DFT results

cubic Y₂AgHg [Fm3̄m]; DFT (r2SCAN); volume per atom 24.6 A^3/atom
cubic holmium orthoaluminate(110) surface [Pm3̄m]; DFT (r2SCAN) (remark: perhaps lowered by a distortion); surface energy 4.54 J/m²